Computed values

According to TASK, an O vacancy near the interface of amorphous SiO2 on β-Ga2O3(010) (3.7 Å into the β-Ga2O3 from interface 1, at a site bonded to 3 Ga) (remark: one site in one model; the same calculation in HSE06 missed its lab check) has a (+2/0) charge-state transition level above the valence-band edge of β-Ga2O3 of 2.28 eV.